First-principles data

Crystal, Space group, Case, Method, Remark, Result
orthorhombic Ni2MoW, #25, +1.6% equibiaxial strain in (100), PET-OMat-S (machine-learned potential), -, energy difference ΔE with respect to the unstrained lattice 8.240 meV atom⁻¹; ⟨σ∥⟩ (tension positive) 6.358 GPa
monoclinic In2Mg5, #12, +1% equibiaxial strain in (100), PBEsol, doubtful, energy difference ΔE with respect to the unstrained lattice 0.957 meV atom⁻¹
monoclinic ZnCd3Te2Se2, #6, -1.5% equibiaxial strain in (001), PET-OMat-S (machine-learned potential), -, energy difference ΔE with respect to the unstrained lattice 2.983 meV atom⁻¹; ⟨σ∥⟩ (tension positive) -1.012 GPa
monoclinic Sn4S5Se3, #8, -2% equibiaxial strain in (001), PBEsol, -, energy difference ΔE with respect to the unstrained lattice 5.998 meV atom⁻¹; ⟨σ∥⟩ (tension positive) -2.000 GPa
monoclinic AlGa3P2As2, #6, -1.6% equibiaxial strain in (001), GFN1-xTB (tight binding), -, energy difference ΔE with respect to the unstrained lattice 4.281 meV atom⁻¹; ⟨σ∥⟩ (tension positive) -2.008 GPa
M'-YTaO4, P2/c, -1% biaxial strain in the (010) plane, PET-OMat-S (machine-learned potential), -, energy difference ΔE with respect to the unstrained lattice 2.650 meV atom⁻¹; ⟨σ∥⟩ (tension positive) -3.401 GPa
NiAs-type barium monoxide, #194, -0.5% equibiaxial strain in (0001), r2SCAN, -, energy difference ΔE with respect to the unstrained lattice 0.530 meV atom⁻¹; ⟨σ∥⟩ (tension positive) -0.834 GPa
SbInSe2Te, -, "atomically thin sheet, both in-plane lattice constants changed by +1%", revPBE+D3(BJ), -, "energy difference ΔE with respect to the unstrained lattice 1.453 meV atom⁻¹; average in-plane stress σ2D (+ tensile, − compressive) 0.840 N/m"
trigonal Se, P3221, "+3% uniaxial strain along [11-20], other dimensions held", PBE+D3(BJ), -, energy difference ΔE with respect to the unstrained lattice 1.936 meV atom⁻¹; uniaxial stress σ (positive in tension) 0.878 GPa
rhombohedral Ge9Si5, #160, +1.6% biaxial (0001) strain at constant perpendicular cell length, GFN1-xTB (tight binding), -, energy difference ΔE with respect to the unstrained lattice 6.292 meV atom⁻¹; ⟨σ∥⟩ (tension positive) 2.554 GPa
monoclinic VLi7As4, #15, [100]–[010] shear strain: +2.4%, PET-MAD-S 1.6 (machine-learned potential), -, energy difference ΔE with respect to the unstrained lattice 0.849 meV atom⁻¹; shear stress σs 0.643 GPa
monoclinic GeSiN2O, #8, "+1.5% uniaxial deformation along [100], cell otherwise fixed", PET-MAD-S 1.6 (machine-learned potential), -, energy difference ΔE with respect to the unstrained lattice 1.749 meV atom⁻¹; uniaxial stress σ (positive in tension) 2.970 GPa
TiSnS4, Imma, "+1% uniaxial strain along [001], other dimensions held", LDA, -, energy difference ΔE with respect to the unstrained lattice 0.435 meV atom⁻¹; uniaxial stress σ (positive in tension) 0.684 GPa
monoclinic tantalum diarsenide, #12, -0.8% equibiaxial strain in (010), PET-OMAD-S+D3(BJ) (machine-learned potential), -, energy difference ΔE with respect to the unstrained lattice 2.130 meV atom⁻¹; ⟨σ∥⟩ (tension positive) -2.514 GPa
ScIn3N4, Cm, +1.6% biaxial strain in the (001) plane, PET-OMat-S+D3(BJ) (machine-learned potential), -, energy difference ΔE with respect to the unstrained lattice 4.907 meV atom⁻¹; ⟨σ∥⟩ (tension positive) 3.115 GPa
GaAl3B2As6, Cm, -0.5% biaxial strain in the (001) plane, PET-OMat-S (machine-learned potential), -, energy difference ΔE with respect to the unstrained lattice 0.465 meV atom⁻¹; ⟨σ∥⟩ (tension positive) -0.771 GPa
In3P2As, Cc, -1% uniaxial strain along [001], GFN1-xTB (tight binding), -, energy difference ΔE with respect to the unstrained lattice 0.490 meV atom⁻¹; uniaxial stress σ (positive in tension) -0.595 GPa
Si2N2O, Cmc21, "+2.4% uniaxial strain along [010], other dimensions held", PBE, -, energy difference ΔE with respect to the unstrained lattice 5.265 meV atom⁻¹; uniaxial stress σ (positive in tension) 6.110 GPa
monoclinic SbBN2, #12, -2.4% equibiaxial strain in (100), rVV10, -, energy difference ΔE with respect to the unstrained lattice 19.76 meV atom⁻¹; ⟨σ∥⟩ (tension positive) -9.642 GPa
cubic TiZrBa2O6, #225, -1% equibiaxial strain in (001), PBEsol, -, energy difference ΔE with respect to the unstrained lattice 3.133 meV atom⁻¹; ⟨σ∥⟩ (tension positive) -3.783 GPa
tetragonal MnCaF4, #140, +2.4% biaxial (001) strain at constant perpendicular cell length, SevenNet-l3i5 (machine-learned potential), -, energy difference ΔE with respect to the unstrained lattice 7.250 meV atom⁻¹; ⟨σ∥⟩ (tension positive) 3.453 GPa
trigonal Ga2Cu9Au, #156, -1.6% equibiaxial strain in (0001), PET-OMAD-S (machine-learned potential), -, energy difference ΔE with respect to the unstrained lattice 4.888 meV atom⁻¹; ⟨σ∥⟩ (tension positive) -3.945 GPa
monoclinic Sc3Y2N5, #12, +1.5% equibiaxial strain in (001), PBE, -, energy difference ΔE with respect to the unstrained lattice 6.470 meV atom⁻¹; ⟨σ∥⟩ (tension positive) 5.611 GPa
MgZnCl4, P-4m2, +1% uniaxial strain along [110], r2SCAN+D3(BJ), -, energy difference ΔE with respect to the unstrained lattice 0.112 meV atom⁻¹; uniaxial stress σ (positive in tension) 0.155 GPa